Formula; Case; Theory; Remark; Ground-state Hf partial charge from intrinsic atomic orbitals [e]
a-Hf0.5Zr0.5O2/a-SiO2 stack; "Hf atom (bonded to 6 O at 1.97 to 2.17 Å; 4.0 Å from the defect's centre; 3.3 Å into the amorphous Hf0.5Zr0.5O2 from the interface) at interstitial H (charge -1; 3.0 Å into the amorphous Hf0.5Zr0.5O2 from the interface) in a stack"; HSE06; one small model of the interface; 1.50